DFT results

1. ordered BaS0.25Se0.75 (#65): r²SCAN formation energy -2.40 eV atom⁻¹
2. Cd2Mn2SSe3 (#1): AK13 net magnetic moment μ 0.00 μ_B/atom
3. SrCu2O3 (Cmmm): r²SCAN+SOC near-Fermi-level density of states (DOS, window half-width ≈ 0.2 eV) 0.305 states/eV per atom
4. Ca2NCl (R-3m): HSE06@PBE theoretical smallest direct gap 3.705 eV
5. B6As5Sb (#6): DFT-LDA directional harmonic mean hole mass ⟨1/mh*⟩⁻¹ 0.244 m_0
6. silver thallium vanadium fluoride (AgTlVF6) (#216), -3% biaxial strain in the (111) plane: PET-OMat-S (machine-learned potential) volume 17.9 Å³/atom
7. vanadium tantalum oxide (VTaO4) (#13): HSE volume 10.9 Å³/atom
8. 21H-silicon carbide, -3% biaxial strain in the (0001) plane: EDIP (force field) elastic strain energy 31.13 meV/atom, mean in-plane stress (negative in compression) -16.62 GPa
9. CaYPd4Si2P2 (P4mm), +3% uniaxial strain along [110]: r²SCAN (remark: doubtful) Im(ñ) at 589 nm 2.381
10. intermetallic Fe2Co3PtNi2 (#65): r²SCAN softest optical mode frequency at q = 0 (negative if unstable) 129.3 cm-1
11. Ta2SiC (P63/mmc): r²SCAN ρ 12.13 g/cm³, mean nearest-neighbour (NN) spacing 2.315 Å, lattice parameter a 3.220 Å, c lattice constant 12.25 Å, mean Ta-site bond distance (CN = 3) 2.208 Å
12. Pd3Au3In2 (Pmmm), -0.5% uniaxial strain along [001]: MACE-MPA-0 (machine-learned potential) elastic strain energy 0.083 meV/atom, uniaxial stress (tension positive) -0.303 GPa
13. ZrTiIr6 (Fm-3m), -0.8% uniaxial strain along [001]: TM near-Fermi-level density of states (DOS, window half-width ≈ 0.2 eV) 0.712 states/eV per atom, elastic strain energy 0.981 meV/atom, uniaxial stress (tension positive) -2.376 GPa
14. lanthanum manganese iridium arsenide (La2MnIr3As4) (#115): PBEsol+DMFT max. long-lived d moment (PM state) 3.274 Bohr magnetons, largest equal-time local magnetic moment of any d shell 3.475 Bohr magnetons
15. CI3F (#62), at 6 GPa: HSE06+D3 volume 24.6 Å³/atom
16. C10H6Ga2F4N4 (#12): rVV10 softest optical mode frequency at q = 0 (negative if unstable) 50.59 cm-1
17. molybdenum chromium nitride (Mo2CrN) (#194): PET-OMat-S (machine-learned potential) softest optical mode frequency at q = 0 (negative if unstable) -109.9 cm-1
18. Ti2FeRuCo2Al2 (#115): HSE (remark: doubtful) theoretical bandgap 1.06 eV
19. Y2BiTe (R-3m): GGA-PBEsol volume 29.3 Å³/atom
20. Hf3Sn (Pm-3n): PET-OMat-S (machine-learned potential) polycrystalline longitudinal elastic wave velocity vl 3.463 km s⁻¹, shear sound speed (polycrystalline) 1.630 km s⁻¹, elastic-constant Debye temperature TD 195.4 K
21. CCl3F3Si (#12), +2.4% uniaxial strain along [100], other dimensions held: r²SCAN+D3(BJ) theoretical bandgap 6.85 eV
22. Co3Al (P4/mmm): PET-OMat-S (machine-learned potential) volume 11.4 Å³/atom
23. Rh2Pd2SbAs (#99), +2% uniaxial strain along [110]: r²SCAN+SOC near-Fermi-level density of states (DOS, window half-width ≈ 0.2 eV) 0.153 states/eV per atom
24. vanadium iron sulfide (VFe5S8) (#6): r²SCAN shortest S–X distance (X in the first shell) 2.123 Å, maximum first-shell bond length around sulfur 2.409 Å
25. aluminum hafnium tantalum oxide (AlHfTaO6) (#102), on the lattice of AlGeTaO6: DD-r²SCANH theoretical bandgap 5.25 eV
26. barium zirconium titanium oxide (BaZrTi2O7) (#5): r²SCAN (remark: doubtful) directional harmonic mean hole mass ⟨1/mh*⟩⁻¹ 2.983 m_0
27. intermetallic FeIr2Ga3 (#123): GGA-PBEsol incompressibility 232 GPa
28. Nb4Mo3Ru (Pmmm): revTPSS (remark: doubtful: it includes the strain energy of another functional's geometry) formation energy -0.20 eV atom⁻¹
29. GaAlB2As4 (#44): HSE theoretical bandgap 0.78 eV
30. Ba2MnZn2As2O2 (#139), spins alternating (001) planes: GGA-PBEsol near-Fermi-level density of states (DOS, window half-width ≈ 0.4 eV) 0.293 states/eV per atom, maximum spin magnetic moment on a single atom 4.102 Bohr magnetons, energy referenced to the solution from a ferromagnetic initial guess -6.61 meV per Mn atom
31. Li3SbSe4 (#139): HSE theoretical bandgap 0.00 eV
32. hexagonal cesium nickel fluoride (#194), spins alternating (0001) planes: r²SCAN+rVV10 net magnetic moment μ 0.00 μ_B/atom; vs measured: CsNiF3 (phase not stated): saturation moment per atom 0.12 μB (4.2 K, not the form ordering near 2.7 K)